First-principles data

Calculations on the reaction Ru(tmm)(CO)3 → Ru(tmm)(CO)2* + CO (Ru(tmm)(CO)3 = tricarbonyl(trimethylenemethane)ruthenium) at a full inhibitor layer of pivalic acid (bound by tBuCOOH + OH* → C5H9O2* + H2O; 2.8 per nm²) on a-SiO2 with an OH site density of 4.1 sites/nm² (A = 1.45 nm², P = 10 Pa) with transition-state theory on HSE06-D3(BJ)//r2SCAN+rVV10 (remark: not checked against measurements; one patch of a glass that a learned potential made; the slab has a lower form; with estimated vibrations) yield a log10 of the rate constant from the adsorbed state in s⁻¹ at 250 °C of -13.7.